gaseous ZnMe2(NCMe), name: (acetonitrile)dimethylzinc by ωB97X-D3(BJ) -> E_ZPE 3.187 eV
gaseous B(OH)2, name: dihydroxoboron by ωB97X-D3(BJ) -> E_ZPE 0.860 eV, lowest harmonic vibrational frequency 435 cm^-1, highest harmonic vibrational frequency 3924 cm^-1